Q: What does LDA (VWN) give for ordered CsYS<sub>1.5</sub>Te<sub>0.5</sub> in No. 156?
A: The electron effective mass is 0.50 electron masses.

Task: estimate the GAM result for As<sub>2</sub>BiO<sub>8</sub>Sc in No. 30.
Answer: electron effective mass 3.64 electron masses

Task: estimate the optB88-vdW result for C<sub>5</sub>Si<sub>4</sub>Ti in No. 156.
Answer: electron effective mass 1.00 electron masses

Q: What does r²SCAN give for As<sub>4</sub>BeMgSi<sub>2</sub> in No. 82?
A: The electron effective mass is 0.38 electron masses.

Task: estimate the r²SCAN result for LuTi2TaO8 in I-4m2.
Answer: electron effective mass 1.08 electron masses

Q: What does r2SCAN+D3(BJ) give for ordered MgAl<sub>0.5</sub>In<sub>1.5</sub>O<sub>4</sub> in No. 166?
A: The electron effective mass is 0.30 electron masses.

Q: What does r²SCAN give for CsKH4N2 in Pm?
A: The electron effective mass is 0.45 electron masses.

Q: What does OFR2 give for ordered Mg<sub>0.25</sub>Cd<sub>0.5</sub>Zn<sub>0.25</sub>S in No. 156?
A: The electron effective mass is 0.18 electron masses.

Task: estimate the r²SCAN result for BaClPSr in No. 156.
Answer: electron effective mass 0.38 electron masses

Q: What does mTASK give for AgBa<sub>2</sub>LiP<sub>2</sub> in No. 187?
A: The electron effective mass is 0.51 electron masses.

Task: estimate the GGA-PBEsol result for HfOPb<sub>2</sub>S<sub>3</sub> in No. 71.
Answer: electron effective mass 0.21 electron masses

Q: What does LMBJ give for AgZn2AlSO3 in Cm?
A: The electron effective mass is 0.34 electron masses.

Task: estimate the AM05 result for Ca<sub>3</sub>O<sub>8</sub>Ta<sub>2</sub> in No. 12.
Answer: electron effective mass 0.50 electron masses

Q: What does TASK give for ordered K<sub>0.5</sub>Rb<sub>0.5</sub>NaSe in No. 99?
A: The electron effective mass is 0.35 electron masses.

Task: estimate the r²SCAN result for ordered Cd<sub>0.25</sub>Zn<sub>0.75</sub>Se<sub>0.5</sub>S<sub>0.25</sub>Te<sub>0.25</sub> in No. 8.
Answer: electron effective mass 0.13 electron masses

Task: estimate the r²SCAN result for ordered YSc<sub>0.5</sub>Ga<sub>0.5</sub>N<sub>2</sub> in No. 47.
Answer: electron effective mass 0.23 electron masses

Q: What does PBEsol+U give for BrPZn<sub>2</sub> in No. 122?
A: The electron effective mass is 0.16 electron masses.

Q: What does r2SCAN+SOC give for CsIrS2 in P-3m1?
A: The electron effective mass is 0.62 electron masses.

Task: estimate the GGA-PBEsol result for HfSnGe2O8 in Cmmm.
Answer: electron effective mass 0.28 electron masses

Q: What does GGA-PBEsol give for Pt<sub>3</sub>Si<sub>3</sub>Ti<sub>2</sub>Zr in No. 156?
A: The electron effective mass is 0.47 electron masses.

Q: What does GGA-PBEsol give for Ga3B4P7 in I-4m2 (remark: doubtful: the gap is so narrow that the bands may be inverted)?
A: The electron effective mass is 0.33 electron masses.

Q: What does r²SCAN give for ClSTl<sub>3</sub> in No. 12?
A: The electron effective mass is 0.39 electron masses.

Task: estimate the GGA-PBEsol result for Ba<sub>4</sub>BiOP in No. 107.
Answer: electron effective mass 0.18 electron masses

Task: estimate the SCAN+rVV10 result for NaCdP in F-43m.
Answer: electron effective mass 0.05 electron masses